Calculated properties

When HfCl4 adsorbed on a full inhibitor layer of butanoic acid (bound by nPrCOOH + OH* → C4H7O2* + H2O; 5.0 per nm²) on amorphous HfO2 with 6.7 OH per 100 Å² of surface (1.19 nm² supercell, gas pressure 10 Pa) is calculated with transition-state theory on optB88-vdW//r2SCAN+rVV10 (remark: not checked against measurements; one patch of a glass that a learned potential made; with estimated vibrations), the log10 θeq of the intact molecule at 250 °C, neglecting reactions is -7.4. When the reaction O-[C3H9Si]* + Si(NCO)4 → O-Si(NCO)3* + [C3H9Si]NCO at a full inhibitor layer of (dimethylamino)trimethylsilane (bound by SiMe3(NMe2) + H* → SiC3H9* + C2H7N; 2.8 per nm²) on amorphous SiO2 with 4.1 OH per nm² (1.45 nm² cell, gas at 10 Pa) is calculated with transition-state theory on optB88-vdW//r2SCAN+rVV10 (remark: not checked against measurements; an unconfirmed saddle; one patch of a glass that a learned potential made; the separated products may be too high; the slab has a lower form; with estimated vibrations), the log10 of the net turnover frequency in s⁻¹ at 150 °C, neglecting competing reactions is -22.1, the log10 of the net turnover frequency in s⁻¹ at 250 °C, neglecting competing reactions is -18.6 and the log10 of the net turnover frequency in s⁻¹ at 350 °C, neglecting competing reactions is -16.2. When the reaction [C2H5S]* + Ru(tmm)(CO)3 → [C2H5S]Ru(tmm)(CO)2* + CO (Ru(tmm)(CO)3 = tricarbonyl(trimethylenemethane)ruthenium) at a full inhibitor layer of diethyl sulfide (bound by Et2S → C2H5S* + C2H5*; 2.2 per nm²), less one molecule per cell, on bare TiN(100) (1.78 nm² cell) is calculated with r2SCAN+rVV10 (remark: not checked against measurements), the energy of the adsorbed products relative to the separated reactants is -0.39 eV. We ran transition-state theory on r2SCAN+rVV10 on the reaction Hf(NMe2)4 → C8H23HfN4* + H* (by C-H scission; Hf(NMe2)4 = tetrakis(dimethylamido)hafnium) at a full inhibitor layer of butanethiol (bound by BuSH → C4H9S* + ½ H2; 5.9 per nm²), less one molecule per cell, on bare Cu(100) (1.01 nm² cell, gas at 10 Pa) (remark: not checked against measurements; a higher saddle may lie on the way; the reference layer relaxed to a lower form; with estimated vibrations) and found that its Arrhenius parameter Ea for the rate constant from the adsorbed state at 250 °C is 3.08 eV, its log10 of the attempt frequency for reaction from the adsorbed state in s⁻¹ at 250 °C is 9.9, its log10(k/s⁻¹) from the adsorbed state at 250 °C is -19.7 and its decadic logarithm of the reaction probability per incident molecule at 250 °C is -33.4. When the reaction [C5H8N]* + Hf(NMe2)4 → NMe2* + [C5H8N]Hf(NMe2)3* (Hf(NMe2)4 = tetrakis(dimethylamido)hafnium) at a full inhibitor layer of pentanenitrile (bound by BuCN → C5H8N* + ½ H2; 2.7 per nm²) on bare (110) face of tungsten (1.48 nm² supercell, gas pressure 10 Pa) is calculated with transition-state theory on optB88-vdW//r2SCAN+rVV10 (remark: not checked against measurements; the product can fall back, so it assumes a further step that takes 1 s; the top may be a constrained point on the way into the layer; with estimated vibrations), the log10 of the net turnover frequency in s⁻¹ at 150 °C, neglecting competing reactions is -22.0, the log10 of the net turnover frequency in s⁻¹ at 250 °C, neglecting competing reactions is -21.6 and the log10 of the net turnover frequency in s⁻¹ at 350 °C, neglecting competing reactions is -21.3. When a full inhibitor layer of chlorotrimethylsilane (bound by SiMe3Cl → SiC3H8Cl* + ½ H2) on bare (0001) face of ruthenium (surface cell area 1.57 nm², 2.5 molecules nm⁻²) is calculated with r2SCAN+rVV10 (remark: a molecule has in effect broken), the workfunction is 3.57 eV.